First-principles data

monoclinic InAlS3 in Cm, under uniaxial strain of -3% in the [010] direction; revPBE+D3(BJ); cell volume per atom 19 Å³/atom